At the r2SCAN level, Ga4LaSc (space group P6/mmm, no. 191) shows a colour CIELAB (L*) of 79, a colour CIELAB (a*) of -6, a colour CIELAB (b*) of 5 and a colour CIELAB (C*) of 8.
At the r2SCAN level, Au10Mg (space group C2/m, no. 12) shows a colour CIELAB (L*) of 86, a colour CIELAB (a*) of 9, a colour CIELAB (b*) of 26 and a colour CIELAB (C*) of 27.
At the r2SCAN level, CaPt4Y3 (space group I4/mmm, no. 139) shows a colour CIELAB (L*) of 78, a colour CIELAB (a*) of 1, a colour CIELAB (b*) of 17 and a colour CIELAB (C*) of 17.
According to r2SCAN, Au2Ca2Sn3 (space group C2/m, no. 12) has a colour CIELAB (L*) of 82, a colour CIELAB (a*) of 0.00, a colour CIELAB (b*) of 2 and a colour CIELAB (C*) of 2.
According to r2SCAN, CuGaPdZn (space group F-43m, no. 216) has a colour CIELAB (L*) of 77, a colour CIELAB (a*) of 36, a colour CIELAB (b*) of 12 and a colour CIELAB (C*) of 38.
According to r2SCAN, Li2MgTl (space group Fm-3m, no. 225) has a colour CIELAB (L*) of 87, a colour CIELAB (a*) of -9, a colour CIELAB (b*) of -5 and a colour CIELAB (C*) of 10.
According to r2SCAN, Ba2Sr2Zn3 (space group R-3m, no. 166) has a colour CIELAB (L*) of 79, a colour CIELAB (a*) of -5, a colour CIELAB (b*) of 5 and a colour CIELAB (C*) of 7.
At the r2SCAN level, CuIrRu (space group P4/nmm, no. 129) shows a colour CIELAB (L*) of 87, a colour CIELAB (a*) of 1, a colour CIELAB (b*) of -1 and a colour CIELAB (C*) of 2.
According to r2SCAN, AuGa3Ge2In3 (space group P-62m, no. 189) has a colour CIELAB (L*) of 92, a colour CIELAB (a*) of -1, a colour CIELAB (b*) of 0.00 and a colour CIELAB (C*) of 1.
According to r2SCAN, AuBi2Pd (space group P-3m1, no. 164) has a colour CIELAB (L*) of 85, a colour CIELAB (a*) of 2, a colour CIELAB (b*) of 4 and a colour CIELAB (C*) of 4.
At the r2SCAN level, NbNi8Sc3 (space group R3m, no. 160) shows a colour CIELAB (L*) of 84, a colour CIELAB (a*) of 4, a colour CIELAB (b*) of 7 and a colour CIELAB (C*) of 8.
At the r2SCAN level, AlHfIr2La (space group I-4m2, no. 119) shows a colour CIELAB (L*) of 74, a colour CIELAB (a*) of -3, a colour CIELAB (b*) of -2 and a colour CIELAB (C*) of 4.